{"formula": "BaGeO3", "sg": "P63mc", "xc": "GGA-PBEsol", "effective mass of electrons [m_0]": 0.36}
{"formula": "Cr4GaS8", "sg": "F-43m", "xc": "PET-OMat-S (machine-learned potential)", "average volume per atom [Å3/atom]": 19}
{"formula": "Cd4Hg2SSe5", "sg": "P3m1", "case": "-0.8% biaxial strain in the (11-20) plane", "xc": "GGA-PBE", "cell parameter a [Å]": 4.345, "lattice parameter c [Å]": 21.23, "mass density [g cm⁻³]": 6.062, "average nearest-neighbor distance [Å]": 2.654, "minimum distance from Cd to its nearest neighbors [Å]": 2.610, "distance from Cd to its farthest first-shell neighbor [Å]": 2.682}
{"formula": "hafnium zirconium sulfide HfZr2S6", "case": "2D sheet", "xc": "DFT-LDA", "calculated band-gap energy [eV]": 1.0}
{"formula": "GaAlBN3", "sg": "P3m1", "xc": "HSE06@PBE", "calculated band-gap energy [eV]": 4.2}
{"formula": "ordered Mg0.5Zn0.5F2", "sg": "I41/amd", "xc": "PBE+D3", "remark": "doubtful", "hole effective mass (harmonic mean over directions) [m_0]": 2.277}
{"formula": "GaAl2PAs2", "sg": "P3m1", "case": "at 6 GPa", "xc": "GGA-PBEsol", "cell parameter a [Å]": 3.872, "lattice parameter c [Å]": 9.491, "mass density [g cm⁻³]": 4.104, "average nearest-neighbor distance [Å]": 2.354, "minimum distance from P to its nearest neighbors [Å]": 2.312, "distance from P to its farthest first-shell neighbor [Å]": 2.346}
{"formula": "TiTa3Mo4 intermetallic", "sg": "Cmm2", "case": "+1% biaxial strain in the (010) plane", "xc": "r2SCAN meta-GGA", "distance from Mo to its farthest first-shell neighbor [Å]": 3.239, "strain component in the direction normal to (010) [%]": -1.264}